Compound  Case  Method  Remark  Result
monoclinic Ga₂O₃  Hf_{Ga}-Zn_{Ga} associate, charge +1, spin 1/2, on the Ga site with 4 O at a mean 1.84 Å and the Ga site with 6 O at a mean 2.00 Å, about C1 symmetry, nucleus: Ga with 4 O at 1.82 to 1.87 Å, 3.19 Å from the atom with the most spin  PBEsol on HSE06 geometries  the sign means little, as η is near 1  quadrupole coupling eQVzz/h of ⁶⁹Ga 18.6 MHz
wurtzite GaN  Al_{Ga}-Mn_{Ga} associate, charge +1, spin 3/2, about C1 symmetry, nucleus: Ga with 4 N at 1.93 to 2.00 Å, 3.21 Å from the atom with the most spin  HSE06  -  quadrupole coupling eQVzz/h of ⁶⁹Ga 16.6 MHz; field-gradient asymmetry η 0.42; net spin on the atom (in its Voronoi cell) 0.009 electrons; net s spin on the atom (in its PAW sphere) 0.004 electrons; net p spin on the atom (in its PAW sphere) 0.007 electrons